Computed values

cubic PtSnTe (P2_13) was studied in r²SCAN, where its maximum e33 over all directions equals 0.10 C m⁻², its longitudinal d_max equals 1.0 pC/N, its largest shear piezoelectric strain coefficient equals 1.7 pC/N, its hydrostatic charge coefficient dh (absolute value) equals 0.0 pC/N, its maximum longitudinal piezoelectric voltage coefficient g33* equals 3.0 mV m/N and its largest squared electromechanical coupling coefficient for thickness vibration equals 0.0 %.